DFT results

## V$_{2}$Pd (P4/nmm, #129)
r²SCAN results
V/N: 13.8 Å3/atom

## Pt$_{2}$ZnGa$_{2}$ (P$\bar{3}$m1, #164)
HISS results
V/N: 16.1 Å3/atom